First-principles data

[DFT-r2SCAN] Ni2CuO4 (Fd-3m, no. 227): atomic volume = 9.5 Å3/atom
[DFT-r2SCAN] trimanganese silicide (Mn3Si) (I4/mmm, no. 139): calculated electronic band gap = 0.00 eV [experiment: Mn3Si (Fm-3m): band gap = 0 eV (metallic, no gap)]
[r²SCAN+U] MoNa3O4 (Pmn2_1, no. 31): volumetric mass density = 3.07 g/cm³, decomposition energy ΔEd (compound minus competing phases) = 60 meV atom⁻¹
[DFT-r2SCAN] wurtzite gallium phosphide, (10-10)-oriented surface: valence band maximum below the vacuum level = 5.42 eV [experiment: GaP (F-43m): ionisation energy = 6.01 eV]
[DFT-r2SCAN] AlFe8Sc3 (R3m, no. 160): volumetric mass density = 5.94 g/cm³, decomposition energy ΔEd (compound minus competing phases) = 33 meV atom⁻¹, cohesive energy (E_coh) = 4.57 eV/atom, DOS(EF) = 0.56 per eV per atom
[rev-vdW-DF2] Ge2SeS (Pmc21): formation energy per atom = -0.29 eV/atom
[DFT-r2SCAN] RuSc3C4 (Immm, no. 71), (112)-oriented surface: surface energy σ = 1.69 J m⁻²
[DFT-r2SCAN] Y2SiTe (R-3m, no. 166): volumetric mass density = 5.02 g/cm³, decomposition energy ΔEd (compound minus competing phases) = 11 meV atom⁻¹, cohesive energy (E_coh) = 5.09 eV/atom, DOS(EF) = 0.11 per eV per atom